| Formula | System | Functional | Remark | ¹⁷O quadrupole coupling constant (C_Q) [MHz] | Quadrupolar asymmetry |
|---|---|---|---|---|---|
| amorphous InGaZnO4 of low density (5.24 g/cm³) | O atom (bonded to 1 In and 2 Zn; 3.84 Å from the defect) at an O vacancy (charge 0; the missing O was bonded to 1 In, 1 Ga and 1 Zn; nearest metals Ga at 1.5 Å, In at 1.9 Å, Zn at 3.0 Å, Zn at 3.4 Å and Zn at 3.7 Å) | DFT-r2SCAN | such values missed their lab check; a learned potential made the glass | 5.37 | 0.57 |